crystal & space group & theory & remark & result \\
\hline
La2PdO2 & I4/mmm & DFT (r2SCAN) & has imaginary modes & most negative phonon frequency -20 cm⁻¹; maximum phonon frequency 540 cm⁻¹; highest zone-centre LO frequency 540 cm⁻¹ \\
BaSrZnF6 & P-31c & DFT (r2SCAN) & has imaginary modes & most negative phonon frequency -36 cm⁻¹; maximum phonon frequency 423 cm⁻¹ \\
Hf2Ir & Fd-3m & DFT (r2SCAN) & has imaginary modes & most negative phonon frequency -42 cm⁻¹; maximum phonon frequency 174 cm⁻¹ \\
BaLaCuTeS2 & Cmcm & r2SCAN+rVV10 & has imaginary modes & most negative phonon frequency -22 cm⁻¹; maximum phonon frequency 279 cm⁻¹; highest zone-centre LO frequency 279 cm⁻¹ \\
Sr2CuF6 & Pba2 & DFT (r2SCAN) & has imaginary modes & most negative phonon frequency -113 cm⁻¹; maximum phonon frequency 554 cm⁻¹; highest zone-centre LO frequency 554 cm⁻¹ \\
CaSi6N8 & Imm2 & DFT (r2SCAN) & has imaginary modes & most negative phonon frequency -45 cm⁻¹; maximum phonon frequency 1164 cm⁻¹; highest zone-centre LO frequency 1164 cm⁻¹ \\
polonium dioxide & Fm-3m & DFT (r2SCAN) & has imaginary modes & most negative phonon frequency -125 cm⁻¹; maximum phonon frequency 550 cm⁻¹; highest zone-centre LO frequency 519 cm⁻¹ \\
Nd5As2O10Cl & C2/m & DFT (r2SCAN) & has imaginary modes & most negative phonon frequency -35 cm⁻¹; maximum phonon frequency 766 cm⁻¹; highest zone-centre LO frequency 765 cm⁻¹ \\
In2Te2S & I41md & r2SCAN+rVV10 & has imaginary modes & most negative phonon frequency -15 cm⁻¹; maximum phonon frequency 352 cm⁻¹; highest zone-centre LO frequency 350 cm⁻¹ \\
AgFeF4 & Cmcm & r2SCAN+U & has imaginary modes & most negative phonon frequency -64 cm⁻¹; maximum phonon frequency 606 cm⁻¹; highest zone-centre LO frequency 602 cm⁻¹ \\
MgZrMoO6 & P4_2nm & DFT (r2SCAN) & has imaginary modes & most negative phonon frequency -64 cm⁻¹; maximum phonon frequency 849 cm⁻¹ \\
Ba2PtO3 & Immm & DFT (r2SCAN) & has imaginary modes & most negative phonon frequency -172 cm⁻¹; maximum phonon frequency 747 cm⁻¹; highest zone-centre LO frequency 663 cm⁻¹ \\
BaY2PdSe4 & Cmcm & r2SCAN+rVV10 & has imaginary modes & most negative phonon frequency -10 cm⁻¹; maximum phonon frequency 235 cm⁻¹; highest zone-centre LO frequency 235 cm⁻¹ \\
W3O6(P2O7) & P2_1/m & r2SCAN+U & has imaginary modes & most negative phonon frequency -55 cm⁻¹ \\
SrGaTeO5 & C2/c & DFT (r2SCAN) & has imaginary modes & most negative phonon frequency -621 cm⁻¹ \\
schafarzikite (FeSb2O4) & - & r2SCAN+U & has imaginary modes & most negative phonon frequency -78 cm⁻¹; maximum phonon frequency 731 cm⁻¹ \\
FeCr4F12 & Immm & r2SCAN+U & has imaginary modes & most negative phonon frequency -190 cm⁻¹ \\
cubic SrNbO3 & - & DFT (r2SCAN) & has imaginary modes & most negative phonon frequency -91 cm⁻¹ \\
Sr2ScRuO6 & C2/m & DFT (r2SCAN) & has imaginary modes & most negative phonon frequency -36 cm⁻¹; maximum phonon frequency 805 cm⁻¹ \\
SrYCuSe3 & Cmcm & DFT (r2SCAN) & has imaginary modes & most negative phonon frequency -18 cm⁻¹; maximum phonon frequency 230 cm⁻¹; highest zone-centre LO frequency 230 cm⁻¹ \\
Cs2TaCl6 & Fm-3m & r2SCAN+rVV10 & has imaginary modes & most negative phonon frequency -258 cm⁻¹; maximum phonon frequency 341 cm⁻¹ \\
Cu3SbF12 & Im-3m & DFT (r2SCAN) & has imaginary modes & most negative phonon frequency -86 cm⁻¹ \\
CsSrTaS4 & P2_1/m & r2SCAN+rVV10 & has imaginary modes & most negative phonon frequency -40 cm⁻¹; maximum phonon frequency 461 cm⁻¹; highest zone-centre LO frequency 461 cm⁻¹ \\
Sr3LaMn2Ti2O12 & R-3m & r2SCAN+U & has imaginary modes & most negative phonon frequency -234 cm⁻¹; maximum phonon frequency 839 cm⁻¹; highest zone-centre LO frequency 836 cm⁻¹ \\
CuMgZnF6 & P4_2nm & DFT (r2SCAN) & has imaginary modes & most negative phonon frequency -20 cm⁻¹; maximum phonon frequency 578 cm⁻¹; highest zone-centre LO frequency 574 cm⁻¹ \\
MgW4O12 & P-42m & r2SCAN+U & has imaginary modes & most negative phonon frequency -163 cm⁻¹ \\
Rb2KRhF6 & Fm-3m & DFT (r2SCAN) & has imaginary modes & most negative phonon frequency -53 cm⁻¹; maximum phonon frequency 579 cm⁻¹; highest zone-centre LO frequency 579 cm⁻¹ \\
Ba4YSbO8 & Cmmm & DFT (r2SCAN) & has imaginary modes & most negative phonon frequency -46 cm⁻¹; maximum phonon frequency 744 cm⁻¹ \\
TiFeIrIn & F-43m & DFT (r2SCAN) & has imaginary modes & most negative phonon frequency -112 cm⁻¹; maximum phonon frequency 255 cm⁻¹ \\
tetragonal La4310 & - & r2SCAN+U & has imaginary modes & most negative phonon frequency -151 cm⁻¹ \\
LaIrIn2 & Cmcm & DFT (r2SCAN) & has imaginary modes & most negative phonon frequency -21 cm⁻¹; maximum phonon frequency 170 cm⁻¹ \\
Rb3MnF7 & P4/mbm & r2SCAN+U & has imaginary modes & most negative phonon frequency -24 cm⁻¹; maximum phonon frequency 678 cm⁻¹; highest zone-centre LO frequency 670 cm⁻¹ \\